the Li(110)/Ta₂Si(211) interface, lattice match 2 was studied in r2SCAN+rVV10, where its interface separation energy equals 2.17 J/m², its shortest interatomic distance across the interface equals 2.46 Å and its contact potential difference equals -1.25 eV.
the MoP(10-10)/SrV₂O₆(100) interface was studied in r2SCAN+rVV10, where its shortest interatomic distance across the interface equals 1.56 Å and its interface dipole (ID) equals -0.931 eV.
Sr₂PdO₃(001) on a Si₃Ge(210) [diamond structure (310)] substrate, lattice match 2 was studied in r2SCAN+rVV10 with HSE06 band edges, where its valence band offset of Sr₂PdO₃ with respect to Si₃Ge equals -1.07 eV and its conduction band offset of Sr₂PdO₃ with respect to Si₃Ge equals 0.134 eV.
Ba₂In₂O₅(100) on a BaO₂(001) substrate was studied in r2SCAN+rVV10 with HSE06 band edges, where its valence band offset of Ba₂In₂O₅ with respect to BaO₂ equals 0.0210 eV and its conduction band offset of Ba₂In₂O₅ with respect to BaO₂ equals -1.66 eV.
Within r2SCAN+rVV10, tetragonal ThSiTe (space group No. 139) is found to have a formation energy of -1.02 eV/atom.
Within r2SCAN+rVV10, the Mo₅Ge₃(100)/monoclinic HfZrO₄(001) [ferroelectric hafnia (100)] interface is found to have a shortest interatomic distance across the interface of 2.16 Å and an interface dipole (ID) of -0.114 eV.
Within r2SCAN+rVV10, the Ag₃PSe₄(010)/GaAs(111)B interface is found to have an interface separation energy of 0.654 J/m², a shortest interatomic distance across the interface of 2.38 Å and an interface dipole (ID) of 0.604 eV.
Within r²SCAN, a tetragonal ZrCuGeSi(102) slab (space group No. 129) is found to have an E_surf of 1.62 J/m².
P6/mmm YSi2(10-10) on Pn-3m Cu2O(110) was studied in r2SCAN+rVV10 with HSE06 band edges (remark: this method failed a lab check: a barrier's change between two metals on one substrate), where its n-type Schottky barrier equals 0.973 eV and its p-type Schottky barrier equals 0.979 eV.
Within HSE06 with spin–orbit coupling, a ZnCdSe (Zn content 18.75%)/Cd₀.₉₃₇₅Mg₀.₀₆₂₅S₀.₃₁₂₅Se₀.₅₆₂₅Te₀.₁₂₅ heterostructure on a (001) InP substrate is found to have a conduction band offset of Cd₀.₉₃₇₅Mg₀.₀₆₂₅S₀.₃₁₂₅Se₀.₅₆₂₅Te₀.₁₂₅ with respect to Zn₀.₁₈₇₅Cd₀.₈₁₂₅Se of 0.0173 eV, a valence band offset of Zn₀.₁₈₇₅Cd₀.₈₁₂₅Se with respect to Cd₀.₉₃₇₅Mg₀.₀₆₂₅S₀.₃₁₂₅Se₀.₅₆₂₅Te₀.₁₂₅ of -0.101 eV, a calculated band gap Eg of Zn₀.₁₈₇₅Cd₀.₈₁₂₅Se of 1.46 eV and a calculated band gap Eg of Cd₀.₉₃₇₅Mg₀.₀₆₂₅S₀.₃₁₂₅Se₀.₅₆₂₅Te₀.₁₂₅ of 1.37 eV.
Rb₂S₃(110) on a Si(111) substrate was studied in r2SCAN+rVV10 with HSE06 band edges, where its valence band offset of Rb₂S₃ with respect to Si equals -0.780 eV and its conduction band offset of Rb₂S₃ with respect to Si equals 0.499 eV.
Cu₃NbSe₄(100) on a SrTiO₃(100) substrate was studied in r2SCAN+rVV10 with HSE06 band edges, where its valence band offset of Cu₃NbSe₄ with respect to SrTiO₃ equals 1.22 eV and its conduction band offset of Cu₃NbSe₄ with respect to SrTiO₃ equals 0.0292 eV.
Within r2SCAN+rVV10 with HSE06 band edges, Ca₂SnO₄(010) on a cubic C(111) substrate is found to have a valence band offset of Ca₂SnO₄ with respect to C of -0.862 eV and a conduction band offset of Ca₂SnO₄ with respect to C of -1.69 eV.
SrF₂(111) (fluorite type) with an Al₃Sc(111) overlayer was studied in r2SCAN+rVV10 (remark: this method failed a lab check: a work of adhesion's change between two substrates), where its work of interfacial separation per unit area equals 0.490 J/m², its adhesion energy Wad (capped at twice the metal's surface energy) equals 0.485 J/m² and its wetting angle equals 133 deg.
Within r2SCAN+rVV10 with HSE06 band edges, BaF₂(111) contacted by Cu(111) (remark: this method failed a lab check: a barrier's change between two metals on one substrate) is found to have an n-type Schottky barrier of 3.27 eV and a p-type Schottky barrier of 5.57 eV.
TeO₂(100) (paratellurite type) with a Cu(111) overlayer was studied in r2SCAN+rVV10 with HSE06 band edges, where its n-type Schottky barrier equals 1.61 eV.
La₂Zr₂O₇(110) on a GaP(110) substrate was studied in r2SCAN+rVV10 with HSE06 band edges, where its valence band offset of La₂Zr₂O₇ with respect to GaP equals -2.64 eV and its conduction band offset of La₂Zr₂O₇ with respect to GaP equals 0.695 eV.
Imm2 SrSi6N8(010) on P21/c TaON(100) was studied in r2SCAN+rVV10 with HSE06 band edges, where its valence band offset of SrSi₆N₈ with respect to TaON equals 1.06 eV and its conduction band offset of SrSi₆N₈ with respect to TaON equals 2.43 eV.
FeSi(110) on a HfS₃(001) substrate was studied in r2SCAN+rVV10 with HSE06 band edges, where its valence band offset of FeSi with respect to HfS₃ equals 0.982 eV and its conduction band offset of FeSi with respect to HfS₃ equals 0.499 eV.
Within r2SCAN+rVV10 with HSE06 band edges, CaZnF₄(001) on a Cu₂ZnSnS₄(001) substrate, lattice match 2 is found to have a valence band offset of CaZnF₄ with respect to Cu₂ZnSnS₄ of -5.05 eV and a conduction band offset of CaZnF₄ with respect to Cu₂ZnSnS₄ of 1.44 eV.
a WTe₂/Mo₀.₅W₀.₅Se₂ van der Waals heterostructure was studied in r2SCAN+rVV10 with HSE06 band edges, where its conduction band offset of WTe₂ with respect to Mo₀.₅W₀.₅Se₂ equals 0.0794 eV.
a MAX-phase Ti₂GeC(10-11) slab was studied in r²SCAN, where its E_surf equals 2.09 J/m².
Within r2SCAN+rVV10, the LiPd(10-11)/MgAl₂O₄(111) interface, lattice match 3 (remark: this method failed a lab check: work of separation) is found to have an interface separation energy of 3.11 J/m².
Pnma YCuS2(100) on F-43m TiPtSn(100) was studied in r2SCAN+rVV10 with HSE06 band edges, where its valence band offset of YCuS₂ with respect to TiPtSn equals -1.05 eV and its conduction band offset of YCuS₂ with respect to TiPtSn equals 0.398 eV.